Computed values

LDA run on Ti-doped wurtzite GaN with Ti on 12.5% of cation sites and charge-compensating vacancies on 4.17% of cation sites, stress-free, one quasi-random Ga40Ti6N48 cell (remark: not checked against measurements) finished: open-circuit LA velocity along c, vL^D = 7.53 km s⁻¹
GGA-PBEsol run on wurtzite GaN doped with 16.7% In on the cation sites, (0001) film at +3% biaxial strain, one quasi-random Ga40In8N48 cell (remark: not checked against measurements) finished: open-circuit LA velocity along c, vL^D = 7.07 km s⁻¹
GGA-PBEsol run on wurtzite Al0.75Sc0.25N doped with 8.33% Y on the cation sites, (0001) film at +2% biaxial strain, one quasi-random Al32Sc12Y4N48 cell (remark: not checked against measurements) finished: open-circuit LA velocity along c, vL^D = 8.12 km s⁻¹
r²SCAN run on (Zn, Si)-codoped w-Al0.75Sc0.25N with Zn on 4.17% and Si on 4.17% of cation sites, stress-free, one quasi-random Al32Sc12Si2Zn2N48 cell finished: open-circuit LA velocity along c, vL^D = 9.20 km s⁻¹
HSE run on anion-substituted WZ Al0.67Sc0.33N ([As] = 2.08% of anions), stress-free, one quasi-random Al32Sc16N47As cell finished: open-circuit LA velocity along c, vL^D = 8.79 km s⁻¹
r2SCAN+rVV10 run on (Mg, Hf)-codoped w-GaN with Mg on 8.33% and Hf on 8.33% of cation sites, (0001) film at 0% biaxial strain, one quasi-random Ga40Mg4Hf4N48 cell (remark: not checked against measurements) finished: open-circuit LA velocity along c, vL^D = 7.32 km s⁻¹
r²SCAN run on (Na, B)-codoped w-ZnO with Na on 4.17% and B on 4.17% of cation sites, stress-free, one quasi-random Zn44Na2B2O48 cell (remark: not checked against measurements) finished: open-circuit LA velocity along c, vL^D = 6.51 km s⁻¹
HSE run on wurtzite AlN doped with 50% Lu on the cation sites, stress-free, one quasi-random Al24Lu24N48 cell finished: open-circuit LA velocity along c, vL^D = 5.60 km s⁻¹
r²SCAN run on wurtzite Al0.67Sc0.33N with Ga on 8.33% of the cation sites, (0001) film at 0% biaxial strain, one quasi-random Al28Sc16Ga4N48 cell (remark: not checked against measurements) finished: open-circuit LA velocity along c, vL^D = 8.54 km s⁻¹
LDA run on anion-substituted WZ Zn0.67Mg0.33O ([Se] = 8.33% of anions), stress-free, one quasi-random Zn32Mg16O44Se4 cell (remark: not checked against measurements) finished: open-circuit LA velocity along c, vL^D = 6.61 km s⁻¹
GGA-PBEsol run on (Mg, Sn)-codoped w-AlN with Mg on 8.33% and Sn on 8.33% of cation sites, stress-free, one quasi-random Al40Mg4Sn4N48 cell finished: open-circuit LA velocity along c, vL^D = 9.66 km s⁻¹
GGA-PBEsol run on wurtzite AlN with Ca on 16.7% of the cation sites and Sn on 16.7% of the cation sites, stress-free, one quasi-random Al32Ca8Sn8N48 cell finished: open-circuit LA velocity along c, vL^D = 8.18 km s⁻¹
GGA-PBEsol run on wurtzite ZnO with Be on 16.7% of the cation sites, stress-free, one quasi-random Zn40Be8O48 cell (remark: not checked against measurements) finished: open-circuit LA velocity along c, vL^D = 6.74 km s⁻¹
r2SCAN+rVV10 run on wurtzite Al0.67Sc0.33N with Si on 12.5% of the cation sites and compensating vacancies on 4.17% of the cation sites, stress-free, one quasi-random Al24Sc16Si6N48 cell finished: open-circuit LA velocity along c, vL^D = 8.88 km s⁻¹
r²SCAN run on wurtzite Al0.75Sc0.25N doped with 16.7% La on the cation sites, (0001) film at -1% biaxial strain, one quasi-random Al28Sc12La8N48 cell (remark: not checked against measurements) finished: open-circuit LA velocity along c, vL^D = 7.73 km s⁻¹
HSE run on wurtzite GaN doped with 8.33% Nd on the cation sites, stress-free, one quasi-random Ga44Nd4N48 cell (remark: not checked against measurements) finished: open-circuit LA velocity along c, vL^D = 7.43 km s⁻¹
HSE run on wurtzite GaN with Zn on 16.7% of the cation sites and Ta on 8.33% of the cation sites, stress-free, one quasi-random Ga36Zn8Ta4N48 cell (remark: not checked against measurements) finished: open-circuit LA velocity along c, vL^D = 7.26 km s⁻¹
HSE run on Ca-doped wurtzite Al0.67Sc0.33N with 12.5% cation substitution and compensating N vacancies on 4.17% of N sites, stress-free, one quasi-random Al26Sc16Ca6N46 cell (remark: linear only in small strains) finished: open-circuit LA velocity along c, vL^D = 8.01 km s⁻¹
HSE run on wurtzite AlN:Y with 25% cation substitution and Y columns running along the c axis, stress-free, Al36Y12N48 cell finished: open-circuit LA velocity along c, vL^D = 8.92 km s⁻¹
r2SCAN+rVV10 run on wurtzite Al0.67Sc0.33N doped with 16.7% La on the cation sites, (0001) film at -1% biaxial strain, one quasi-random Al24Sc16La8N48 cell (remark: not checked against measurements) finished: open-circuit LA velocity along c, vL^D = 7.44 km s⁻¹
LDA run on wurtzite AlN with Ga on 8.33% of the cation sites and Gd on 8.33% of the cation sites, stress-free, one quasi-random Al40Ga4Gd4N48 cell finished: open-circuit LA velocity along c, vL^D = 9.15 km s⁻¹
GGA-PBEsol run on wurtzite AlN doped with 4.17% B on the cation sites, (0001) film at +1% biaxial strain, one quasi-random Al46B2N48 cell (remark: not checked against measurements) finished: open-circuit LA velocity along c, vL^D = 10.69 km s⁻¹
GGA-PBEsol run on (Be, Zr)-codoped w-GaN with Be on 8.33% and Zr on 8.33% of cation sites, stress-free, one quasi-random Ga40Be4Zr4N48 cell (remark: not checked against measurements) finished: open-circuit LA velocity along c, vL^D = 7.57 km s⁻¹
r²SCAN run on wurtzite GaN with Zn on 4.17% of the cation sites and Ge on 4.17% of the cation sites, stress-free, one quasi-random Ga44Zn2Ge2N48 cell (remark: not checked against measurements) finished: open-circuit LA velocity along c, vL^D = 8.10 km s⁻¹
GGA-PBEsol run on (Ga, La)-codoped w-AlN with Ga on 16.7% and La on 16.7% of cation sites, stress-free, one quasi-random Al32Ga8La8N48 cell finished: open-circuit LA velocity along c, vL^D = 8.03 km s⁻¹
LDA run on (Mg, Si)-codoped w-AlN with Mg on 16.7% and Si on 16.7% of cation sites, (0001) film at +3% biaxial strain, one quasi-random Al32Mg8Si8N48 cell (remark: not checked against measurements) finished: open-circuit LA velocity along c, vL^D = 9.81 km s⁻¹
r2SCAN+rVV10 run on wurtzite Al0.67Sc0.33N with B on 16.7% of the cation sites, (0001) film at +2% biaxial strain, one quasi-random Al24Sc16B8N48 cell (remark: not checked against measurements) finished: open-circuit LA velocity along c, vL^D = 8.22 km s⁻¹
LDA run on (Ca, Ti)-codoped w-GaN with Ca on 16.7% and Ti on 16.7% of cation sites, (0001) film at +2% biaxial strain, one quasi-random Ga32Ca8Ti8N48 cell (remark: not checked against measurements) finished: open-circuit LA velocity along c, vL^D = 6.75 km s⁻¹
r²SCAN run on Be-doped wurtzite AlN with 18.8% cation substitution and compensating N vacancies on 6.25% of N sites, stress-free, one quasi-random Al39Be9N45 cell finished: open-circuit LA velocity along c, vL^D = 10.74 km s⁻¹
r2SCAN+rVV10 run on Si-doped wurtzite AlN with Si on 6.25% of cation sites and charge-compensating vacancies on 2.08% of cation sites, (0001) film at -2% biaxial strain, one quasi-random Al44Si3N48 cell (remark: not checked against measurements) finished: open-circuit LA velocity along c, vL^D = 11.55 km s⁻¹
GGA-PBEsol run on wurtzite Zn0.67Mg0.33O with Zr on 2.08% of the cation sites and compensating vacancies on 2.08% of the cation sites, stress-free, one quasi-random Zn30Mg16ZrO48 cell (remark: not checked against measurements) finished: open-circuit LA velocity along c, vL^D = 6.07 km s⁻¹
HSE run on wurtzite AlN doped with 8.33% Yb on the cation sites, stress-free, one quasi-random Al44Yb4N48 cell finished: open-circuit LA velocity along c, vL^D = 9.40 km s⁻¹